rev-vdW-DF2 gives the reaction Ni(CH2CHCH2)(Cp)* → Ni(CH2CHCH2)* + (Cp)* on Al/Ni-terminated NiAl(110) precovered with 5.3 CH3 per nm² (simulation cell of 0.94 nm² in the surface plane) (remark: the saddle has no imaginary mode on a rigid slab; a lower path may have been missed; DFT didn't follow the whole path) a Ni-C bond length in the transition state (breaking bond) of 2.13 angstrom, a transition-state net Bader charge of the adsorbate of -0.52 e and a ZPE(TS) − ZPE(reactant state) of -0.08 eV.
rev-vdW-DF2 gives the reaction Ni(CH2CHCH2)(Cp)* + H* → Ni(CH2CHCH2)* + CpH* on Ni/Si-terminated NiSi(111) precovered with 2.6 H per nm² (1.16 nm² cell) (remark: the layer rearranges into a higher form than its reference, and a lower one may exist; DFT didn't follow the whole path) a Ni-C bond length in the transition state (breaking bond) of 2.06 angstrom, a TS C···H distance (bond formation) of 3.07 angstrom, an imaginary frequency of the transition state (magnitude, rigid slab) of 107 cm-1, a transition-state net Bader charge of the adsorbate of -1.07 e and a ZPE(TS) − ZPE(reactant state) of -0.07 eV.
rev-vdW-DF2 predicts that the reaction NiCp(NO)* → Ni(NO)* + (Cp)* on Si-terminated NiSi2(111) precovered with 2.6 N(CH3)2 per nm² (simulation cell of 1.15 nm² in the surface plane) has a Ni-C bond length in the transition state (breaking bond) of 2.15 angstrom, an imaginary frequency of the transition state (magnitude, rigid slab) of 63 cm-1, a transition-state net Bader charge of the adsorbate of -1.29 e and a ZPE(TS) − ZPE(reactant state) of -0.02 eV.
rev-vdW-DF2 gives the reaction Ni(CH2CHCH2)(Cp)* → Ni(CH2CHCH2)* + (Cp)* on Ni-terminated δ-Ni2Si(100) (axes b < a < c) precovered with 4.8 I per nm² (simulation cell of 1.05 nm² in the surface plane) (remark: the layer rearranges into a higher form than its reference, and a lower one may exist) a Ni-C bond length in the transition state (breaking bond) of 2.59 angstrom, an imaginary frequency of the transition state (magnitude, rigid slab) of 42 cm-1, a transition-state net Bader charge of the adsorbate of -0.34 e and a ZPE(TS) − ZPE(reactant state) of -0.08 eV.
rev-vdW-DF2 gives the reaction Ni(Cp)* → Ni* + (Cp)* on Al-terminated Ni2Al3(10-11) (remark: a much lower path may exist) a Ni-C bond length in the transition state (breaking bond) of 2.28 angstrom, an imaginary frequency of the transition state (magnitude, rigid slab) of 76 cm-1, a transition-state net Bader charge of the adsorbate of -3.58 e and a ZPE(TS) − ZPE(reactant state) of -0.13 eV.